Calculated properties

Ca3SnSe4 [P4/mmm], -2.4% biaxial strain in the (001) plane, other dimensions held by HSE06 => calculated bandgap energy 0.5 eV